When the cesium rhodium oxide Cs4RhO4 [C2/m, monoclinic] is calculated with SCAN (remark: doubtful: it includes the strain energy of another functional's geometry), the ΔEf is -1.34 eV/atom.

When Ti4FeNi intermetallic [Cmmm, orthorhombic] is calculated with r²SCAN, the ΔEf is -0.17 eV/atom.

We ran r²SCAN on HfPdZn4 intermetallic [P4/mmm, tetragonal] and found that its ΔEf is -0.28 eV/atom.

We ran r2SCAN+SOC on La2Zn2Al3 [Cmcm] and found that its ΔEf is -0.44 eV/atom.